First-principles data

| compound | symmetry | case | theory | remark | result |
|---|---|---|---|---|---|
| sinoite (N₂OSi₂) | - | migration of the beryllium interstitial, path: the lowest for long-range travel along one line, charge +2 | HSE06 | a rival form or path lies close; not checked against measurements | migration volume (positive if pressure raises the barrier) -19.5 Å³; slope of the migration barrier with tensile biaxial strain in the (001) plane 264 meV/%; slope of the migration barrier with tensile strain under uniaxial stress along [100] -18 meV/% |
| rutile GeO₂ | P4₂/mnm, No. 136 | vacancy-assisted diffusion of substitutional sulfur on oxygen sites, path: the lowest for long-range travel, charge 0 | PBEsol | a rival form or path lies close; not checked against measurements | migration volume (positive if pressure raises the barrier) 16.4 Å³; slope of the migration barrier with tensile biaxial strain in the (001) plane -244 meV/%; slope of the migration barrier with tensile strain under uniaxial stress along [100] (minimum over orientations) -73 meV/%; slope of the migration barrier with tensile strain under uniaxial stress along [100] (maximum over orientations) -49 meV/% |